First-principles data

compound; case; method; remark; result
amorphous SiO2 with a surface OH concentration of 4.1 × 10¹⁴ cm⁻²; etch step (*O)3SiF + HF(g) → (*O)2SiF2 + *OH (HF breaking the Si-O back bond), starting geometry around one Si atom: Si-F bond of 1.59 Å, Si-O bonds of 1.60, 1.63 and 1.63 Å, in a cell of 1.45 nm²; ωB97M-V//r²SCAN+rVV10 with a CCSD(T) cluster correction; "r2SCAN+rVV10 missed its lab check on barriers; one patch of a glass that a learned potential made; one site of one small amorphous model; the reference surface relaxed to a lower form; the surface is metastable, as it has a lower form"; "activation barrier (from the adsorbed state) 1.32 eV; transition-state energy (relative to the separated reactants) 0.84 eV; reverse barrier 1.90 eV"
bare Si0.5Ge0.5(100), with buckled dimers (p(2×2)); C atom (bonded to O and 2 C, and to Ge of the surface) of intact adsorbed hexafluoroacetylacetone (enol), coverage 0.82 per nm²; r²SCAN on r²SCAN+rVV10 geometries; one random arrangement of the alloy; "Bader charge of C (ground state) 0.29 e; Bader charge of C (with the core hole, counting its charge) -0.57 e; adsorbate's gain of Bader electrons with the core hole (which overstates the charge transfer) 0.45"
reaction Ir(Me-amd)(CO)2(g) + SiH2Cl2(g) → IrSi(s) + 1/2 CH3CHNCH3(g) + 1/2 CH3NCCH2(g) + CH2NH(g) + 2 CO(g) + 2 HCl(g); Me-amd: N,N'-dimethylacetamidinate; rev-vdW-DF2; this method missed its lab check, putting depositions too far uphill; "electronic reaction energy 3.17 eV; reaction free energy with each gas at 1 bar (200 °C) 0.20 eV; reaction free energy with each gas at 1 bar (300 °C) -0.35 eV; reaction free energy with each gas at 1 bar (400 °C) -0.91 eV"
amorphous indium gallium zinc oxide with an atomic ratio of In:Ga:Zn = 1:1:4; O atom (neighbours Zn at 1.99 Å (which has 4 O), Zn at 2.01 Å (4 O), Zn at 2.11 Å (4 O), In at 2.18 Å (6 O)), no defects, quench #4, broadening = 1 eV, energy calibrated to expt. ZnO peak; r²SCAN with half a core hole; "not checked against measurements; a learned potential made the glass"; "peak cross-section of the O K-edge absorption (1st of 2 peaks) 1.09 Mb; peak cross-section of the O K-edge absorption (2nd of 2 peaks) 0.48 Mb"